Simulation summary

compound; space group; system; functional; remark; γ_surf [J/m2]
Sr4Mg3Zn2(110) slab; C2/m, no. 12; thickness t = 12.8 Å; PET-OMat-S (machine-learned potential); -; 0.54
AgSn2As3; Cc; (010) surface, 6.4 Å film; r2SCAN; doubtful: it includes the strain energy of another functional's geometry; 0.57
TlGaSe2; I4/mcm; (100) surface, 8.0 Å film; WC; doubtful: it includes the strain energy of another functional's geometry; 0.23
Y5Bi4Se(110) slab; I4/m, no. 87; thickness t = 13.7 Å; LDA; doubtful: it includes the strain energy of another functional's geometry; 1.00
HfZr2Ru3(10-10) slab; P-3m1, no. 164; thickness t = 7.9 Å; HISS; doubtful: it includes the strain energy of another functional's geometry; 2.94
ordered Cd0.75Zn0.25Te(110) slab; Pmc21, no. 26; thickness t = 8.6 Å; PBEsol; -; 0.36
calcium titanium oxide(10-11) slab; R-3, no. 148; thickness t = 17.4 Å; HSE06; -; 0.96
MgHg4SeTe4; Imm2; (010) surface, 4.6 Å film; HSE06; doubtful: it includes the strain energy of another functional's geometry; 0.14
NpNi2Ge2(100) slab; I4/mmm, no. 139; thickness t = 8.0 Å; PBEsol; not the ground state; 1.68
Hf3Ru2Ni(110) slab; P4/mmm, no. 123; thickness t = 4.5 Å; r2SCAN; -; 2.00
Nb2MoGe6; C222; (001) surface, 20.1 Å film; PBEsol; -; 1.81
LuScO3; P63/mmc; (11-20) surface, 5.3 Å film; SevenNet-l3i5+D3(BJ) (machine-learned potential); -; 1.64
MgHfPtPd(110) slab; F-43m, no. 216; thickness t = 4.6 Å; PBEsol; -; 1.51
Hf5Ru6Sn(001) slab; Immm, no. 71; thickness t = 6.8 Å; optB88-vdW; doubtful: it includes the strain energy of another functional's geometry; 2.73
Pt2Au(0001) slab; P-3m1, no. 164; thickness t = 13.9 Å; SG4; -; 1.70
Sc3Ga4Ge2(10-10) slab; P-62m, no. 189; thickness t = 5.9 Å; PET-MAD-S 1.6 (machine-learned potential); -; 0.96
Sr2HfS4(100) slab; Pbam, no. 55; thickness t = 7.3 Å; HSE06; -; 0.85
IrAl3; Cmcm; (010) surface, 9.5 Å film; LDA; doubtful: it includes the strain energy of another functional's geometry; 1.77
Ta2Pd(001) slab; P4/nmm, no. 129; thickness t = 9.3 Å; r2SCAN+D3(BJ)-ATM; -; 3.73
GaAl3PSb3; R3m; (11-20) surface, 10.6 Å film; r2SCAN; -; 0.57
Ba2SnBi2(001) slab; Immm, no. 71; thickness t = 15.3 Å; r2SCAN; -; 0.71
Ba3As; R-3m; (11-20) surface, 4.6 Å film; PET-OMat-S (machine-learned potential); -; 0.32
NbPd7; I4/mmm; (100) surface, 5.9 Å film; r2SCAN+SOC; doubtful: it includes the strain energy of another functional's geometry; 1.97
Cu2GeSTe2(100) slab; Imm2, no. 44; thickness t = 6.2 Å; PBEsol; -; 0.42